DFT results

With PET-OMAD-S (machine-learned potential), we obtain for Ga2Al3P5 (Cm) an average volume per atom of 20 Å³/atom.